At the PBEsol level, diffusion of the interstitial O along the Σ3 (111)[1-10] symmetric tilt grain boundary in fluorite NiSi2 (remark: not checked against measurements) shows a defect segregation energy with respect to bulk NiSi2 (negative = bound) of -1.59 eV. At the RPBE on rescaled rev-vdW-DF2 geometries level, a single Ru-for-Si substitution in the terminating Ni/Si plane of NiSi(010) (c > a > b cell setting, Ru does not stay on the site when relaxed) (remark: the same calculation in rev-vdW-DF2 missed its lab check on pure metals; a host atom moved far off its site) shows a Ru-for-Si substitution energy vs. solid ruthenium and silicon of 1.54 eV and a ΔE_seg (this site minus the equivalent site at 5.0 Å depth) of -1.02 eV. At the HSE06 on r2SCAN geometries level, an O atom (bonded to 3 In; 3.11 Å from the defect) at an O vacancy holding one H (charge -1; as H on metal; the missing O was bonded to 1 In and 2 Ga; nearest metals In at 1.7 Å, Ga at 1.9 Å, Ga at 2.4 Å, In at 3.2 Å and Ga at 3.4 Å) in amorphous oxide of In and Ga in the atomic ratio 2:1 (remark: such values missed their lab check; a learned potential made the glass; it may ionize in a larger cell; metals trap two of the electrons, and in HSE06 such forms are almost never as stable as charge +1) shows a ¹⁷O QCC (C_Q) of 4.78 MHz. According to ωB97X-D3(BJ), the gas-phase protolysis Ru(acac)2(CO)2 + HI → Ru(acac)I(CO)2 + Hacac (Hacac: acetylacetone (enol), acac: acetylacetonate) has a distance between the newly bonded Ru and I atoms in the first product of 2.57 Å, a Mayer bond order of the new Ru-I bond in the first product of 1.19, a Hirshfeld charge of Ru in the first product of 0.38 e, a r(H–O) for the bond formed in the second product of 1.01 Å and a second-product Mayer bond order for the newly created H–O bond of 0.86. According to PBEsol ΔSCF on r2SCAN+rVV10 geometries, an F atom (bonded to Pt of the surface; F-surface Pt 1.95 Å) of reacted ClF3 (split into ClF (on Pt) and 2 × F (on Pt)) on adsorbate-free Pt (111) facet (adsorbed at an areal density of 0.94/nm²) (remark: its lab check passed, but had no case like this; other products may be lower) has a F 1s core-level binding energy relative to EF (calibrated against one experimental peak) of 681.52 eV. According to LAK on r2SCAN geometries, a Zn atom (bonded to 4 O; to 5 O without the defect; 2.23 Å from the defect) at an O vacancy with one H 4.4 Å away (charge -1; as H on metal; the missing O was bonded to 2 In and 2 Zn; the metals nearest to the vacant site are In at 1.8 Å, In at 2.0 Å, Zn at 2.2 Å, Zn at 3.2 Å and In at 3.5 Å) in amorphous In-Zn oxide (In:Zn = 2:1) (remark: such values missed their lab check; a learned potential made the glass; the structure isn't a minimum in HSE06; it may ionize in a larger cell; metals trap two of the electrons, and in HSE06 such forms are almost never as stable as charge +1) has a QCC C_Q for Zn-67 of 48.5 MHz. At the r2SCAN level, silicon diffusion in the Ru lattice (remark: this method missed its lab check) shows an energy difference between substitutional Si and the most stable state of Si there of 0.00 eV and an energy of the Si–vacancy pair on the Ru lattice sites above the Si ground-state configuration there of 2.53 eV. According to rev-vdW-DF2, MoF6* → MoF5* + F* on Si-terminated Mo3Si(110) with 8.9 Si/nm² preadsorbed (surface cell area 1.35 nm²) (remark: further bonds break past the saddle) has a molybdenum-fluorine distance in the activated complex (bond being broken) of 2.58 Å, a ν‡ (magnitude of the imaginary frequency, fixed slab) of 43 cm^-1, a net adsorbate charge at the transition state from Bader analysis of -1.66 e and a change in forward activation energy on including zero-point energy of 0.01 eV.